Si(110) covered with hydrogen except at the reacting site, band of the antisymmetric Si-H stretch of SiH3 bonded to Si (one mode per cell) at the reacting site after the step Si2H6(g) → Si2H5* + H* (at two bonded surface atoms (bare Si and bare Ge)), 1.3 nm² supercell by r²SCAN+rVV10 (remark: not checked against measurements; the product may have lower forms) -> per-cell infrared absorption intensity for light polarized normal to the surface 2.2 km/mol
bare Ru(0001), band of the C-H stretch of CH3 bonded to C (the lower in wavenumber of 2 such; one mode per cell) at the reacting site after the step AlMe2(OiPr) → AlMe(OiPr)* + Me*, 1.0 nm² cell by r²SCAN+rVV10 (remark: not checked against measurements; the product may have lower forms) -> per-cell infrared absorption intensity for light polarized normal to the surface 22 km/mol
α-cristobalite SiO2(101) with 4.9 single silanols per nm², band of the Si-O stretch of OH bonded to Si (mixed with the bend of OH bonded to Si; motion of the slab's own bonds; 6 modes per cell) at the reacting site before the step O-H* + SiMe3(OMe) → O-SiMe2(OMe)* + CH4, 1.6 nm² cell by r²SCAN+rVV10 (remark: not checked against measurements) -> per-cell infrared absorption intensity for light polarized normal to the surface 480 km/mol
β-Si$_3$N$_4$(0001) with surface densities of 6.0 nm⁻² for NH$_2$ and 6.0 nm⁻² for NH, band of the Si-N stretch of NH2 bonded to Si (mixed with the motion of the slab's own bonds; 7 modes per cell) at the reacting site before the step N-H* + HfI4 → N-HfI3* + HI, 1.5 nm² supercell by r²SCAN+rVV10 (remark: not checked against measurements) -> per-cell infrared absorption intensity for light polarized normal to the surface 160 km/mol
aminated m-HfO$_2$(001) carrying 3.8 μ2-NH$_2$ and 3.8 μ2-OH per nm², band of the Mo-N stretch of NH bonded to two Hf and Mo (mixed with the skeletal bend at Hf bonded to N and five O; one mode per cell) at the reacting site after the step N-H* + MoO2Cl2 → N-MoO2Cl* + HCl, 1.1 nm² supercell by r²SCAN+rVV10 (remark: not checked against measurements; the product may have lower forms) -> per-cell infrared absorption intensity for light polarized normal to the surface 38 km/mol
Ir(111) (clean), band of the symmetric Ir-O stretch of OH bonded to two Ir (one mode per cell) at the reacting site before the step OH* → O* + H* (earlier: OH is adsorbed alone), 1.0 nm² supercell by rev-vdW-DF2 (remark: not checked against measurements) -> per-cell infrared absorption intensity for light polarized normal to the surface 5.3 km/mol
AlN(10$\bar{1}$0) with all Al on-top sites singly occupied by OH and all N on-top sites by H, band of the O-H stretch of weakly hydrogen-bonded OH bonded to Al and Mo (one mode per cell) at the reacting site after the step O-H* + MoO2Cl2 → O-MoO2Cl* + HCl, 0.9 nm² supercell by r²SCAN+rVV10 (remark: not checked against measurements; the product may have lower forms) -> per-cell infrared absorption intensity for light polarized normal to the surface 6.4 km/mol
Mo(110) (clean), band of the bend of CH bonded to two C and Ru (the 2nd highest in wavenumber of 6 such; one mode per cell) at the reacting site after the step RuCp2 → Ru(C5H5)* + C5H5*, 1.1 nm² supercell by GGA-PBEsol (remark: not checked against measurements; the product may have lower forms) -> per-cell infrared absorption intensity for light polarized normal to the surface 0.0 km/mol
hydroxylated α-Al$_2$O$_3$(0001) surface with 15.3 bridging OH groups per nm², band of the umbrella of CH3 bonded to Si (2 modes per cell) at the reacting site after the step O-H* + O-SiMe2(NMe2)* → (O)2SiMe2* + HNMe2 (earlier: SiMe2(NMe2)2 binds at O-H and loses NMe2 as HNMe2), 1.4 nm² supercell by r²SCAN+rVV10 (remark: not checked against measurements; the product may have lower forms) -> per-cell infrared absorption intensity for light polarized normal to the surface 34 km/mol
bare monoclinic ZrO2(-111), band of the skeletal bend at N bonded to two C and two Zr (mixed with the antisymmetric Zr-N stretch of N bonded to two C and two Zr; skeletal bend at Zr bonded to N and six O; the lower in wavenumber of 2 such; one mode per cell) at the reacting site after the step SiMe3(NMe2) → SiMe3* + NMe2*, 1.3 nm² cell by rev-vdW-DF2 (remark: not checked against measurements; the product may have lower forms; less sure, as it couples to atoms that were held) -> per-cell infrared absorption intensity for light polarized normal to the surface 8.8 km/mol
4H-SiC(0001), with one H on each top Si atom, band of the antisymmetric Hf-N stretch of N bonded to two C and Hf (mixed with the rock of CH3 bonded to N; symmetric N-C stretch of CH3 bonded to N; 2 modes per cell) at the reacting site after the step Si-H* + Hf(NMe2)4 → Si-Hf(NMe2)3* + HNMe2, 1.0 nm² cell by GGA-PBEsol (remark: not checked against measurements; the product may have lower forms; rough, from few k-points) -> IR intensity per cell summed over both in-plane directions 86 km/mol
amorphous InGaZnO$_4$ surface with 6.9 OH groups per nm², band of the antisymmetric Ga-O stretch of O bonded to three Ga and Zn (mixed with the Zn-O stretch of O bonded to three Ga and Zn; one mode per cell) at the reacting site before the step O-GaMe2* + H2O → O-GaMe(OH)* + CH4 (earlier: GaMe3 binds at O-H and loses Me as CH4), 1.2 nm² supercell by GGA-PBEsol (remark: not checked against measurements; one small patch, and a learned potential made the glass; noisy force constants; less sure, as it couples to atoms that were held; rough, from few k-points) -> IR intensity per cell summed over both in-plane directions 390 km/mol
GaN(10$\bar{1}$0) with all Ga on-top sites singly occupied by NH$_2$ and all N on-top sites by H, band of the rock of CH3 bonded to Si (the 3rd highest in wavenumber of 3 such; one mode per cell) at the reacting site after the step N-H* + SiMe3(NMe2) → N-SiMe3* + HNMe2, 1.0 nm² supercell by r²SCAN+rVV10 (remark: not checked against measurements; the product may have lower forms) -> per-cell infrared absorption intensity for light polarized normal to the surface 0.2 km/mol
Al(111) (clean), band of the antisymmetric C-H stretch of CH3 bonded to Si (the lower in wavenumber of 2 such; 4 modes per cell) at the reacting site after the step SiMe3(NMe2) → SiMe3* + NMe2*, 1.1 nm² supercell by r²SCAN+rVV10 (remark: not checked against measurements; the product may have lower forms) -> per-cell infrared absorption intensity for light polarized normal to the surface 18 km/mol